Simulation summary

Task: estimate the r2SCAN result for V6CrAl [Amm2].
Answer: states at the Fermi level 1.19 per eV per atom

Task: estimate the r2SCAN result for La$_2$In$_3$Si$_2$ [C2/m].
Answer: states at the Fermi level 0.35 per eV per atom

Q: What does r2SCAN give for Sc$_2$Co$_5$SnB$_2$ [P4/mbm]?
A: The states at the Fermi level is 0.27 per eV per atom.

Q: What does r2SCAN give for Sr$_2$Mn$_3$Bi$_2$O$_2$ [I4/mmm]?
A: The states at the Fermi level is 0.18 per eV per atom.

Task: estimate the r2SCAN result for Ni5Ir [Amm2].
Answer: states at the Fermi level 1.26 per eV per atom

Task: estimate the r2SCAN result for YScTeS [R3m].
Answer: states at the Fermi level 0.12 per eV per atom

Task: estimate the r2SCAN result for SrPt2In3 [Cmcm].
Answer: states at the Fermi level 0.36 per eV per atom

Task: estimate the r2SCAN result for HfTi2Al5 [I4/mmm].
Answer: states at the Fermi level 0.53 per eV per atom

Q: What does r2SCAN+rVV10 give for Ca$_4$YSe$_5$ [I4/mmm]?
A: The states at the Fermi level is 0.16 per eV per atom.

Q: What does r2SCAN give for HfFeGe$_2$ [Pbam]?
A: The states at the Fermi level is 0.42 per eV per atom.

Task: estimate the r2SCAN result for TiWRe [Cmcm].
Answer: states at the Fermi level 0.39 per eV per atom

Task: estimate the r2SCAN result for Zn$_3$Al$_{13}$ [Amm2].
Answer: states at the Fermi level 0.32 per eV per atom

Q: What does r2SCAN give for Cu$_{15}$InAl$_4$ [P4/mmm]?
A: The states at the Fermi level is 0.24 per eV per atom.

Q: What does r2SCAN give for Pt$_2$AuB$_2$ [I4/mmm]?
A: The states at the Fermi level is 0.22 per eV per atom.

Task: estimate the r2SCAN result for MnCoRhAl [F$\bar{4}$3m].
Answer: states at the Fermi level 0.32 per eV per atom

Q: What does r2SCAN give for NbCuAuZn [P4mm]?
A: The states at the Fermi level is 0.66 per eV per atom.

Q: What does r2SCAN give for KNiUS$_3$ [Cmcm]?
A: The states at the Fermi level is 0.26 per eV per atom.

Task: estimate the r2SCAN result for YbNiIr [Imma].
Answer: states at the Fermi level 1.81 per eV per atom

Q: What does r2SCAN give for Zr$_5$TiZn$_3$ [P6$_3$/mcm]?
A: The states at the Fermi level is 0.57 per eV per atom.

Q: What does r2SCAN give for pyrite-type SiAs$_2$?
A: The states at the Fermi level is 0.15 per eV per atom.

Q: What does r2SCAN give for La$_2$Pd$_5$Cu$_5$ [Pmmm]?
A: The states at the Fermi level is 0.37 per eV per atom.

Task: estimate the r2SCAN result for La$_6$Rh$_2$C [P2$_1$/c].
Answer: states at the Fermi level 1.04 per eV per atom

Task: estimate the r2SCAN result for HfTa$_4$Nb$_2$ [Ama2].
Answer: states at the Fermi level 0.64 per eV per atom

Task: estimate the r2SCAN result for ZrAu$_8$ [I4/mmm].
Answer: states at the Fermi level 0.47 per eV per atom

Q: What does r2SCAN give for Mg$_6$InGa$_3$ [P2$_1$/m]?
A: The states at the Fermi level is 0.36 per eV per atom.

Q: What does r2SCAN give for Mg$_8$AgAu$_2$ [C2/m]?
A: The states at the Fermi level is 0.32 per eV per atom.

Task: estimate the r2SCAN result for TiNb [P2$_1$/m].
Answer: states at the Fermi level 1.43 per eV per atom

Q: What does r2SCAN give for YCo$_4$Al [P$\bar{6}$m2]?
A: The states at the Fermi level is 0.60 per eV per atom.

Q: What does r2SCAN give for Cu$_4$Al [P2$_1$/m]?
A: The states at the Fermi level is 0.28 per eV per atom.

Task: estimate the r2SCAN result for Pd4Al3Si [R3].
Answer: states at the Fermi level 0.20 per eV per atom

Q: What does r2SCAN give for Ti$_6$MnFe$_5$ [Cmmm]?
A: The states at the Fermi level is 0.22 per eV per atom.

Q: What does r2SCAN give for Ca$_3$Ir$_2$Al$_2$ [Pbcm]?
A: The states at the Fermi level is 0.42 per eV per atom.